HSE run on near-interfacial V_O in an amorphous La2O3/SiO2 bilayer, both layers amorphous, 6.0 Å into the amorphous SiO2 from interface 1, at a site bonded to 2 Si, Fermi level at the VBM of amorphous La2O3, against O2 molecules (remark: one site in one model; not checked against measurements) finished: formation energy of the +2 charge state = 5.00 eV, formation energy of the +1 charge state = 5.66 eV, formation energy of the 0 charge state = 5.60 eV, formation energy of the -1 charge state = 11.88 eV, formation energy of the -2 charge state = 16.20 eV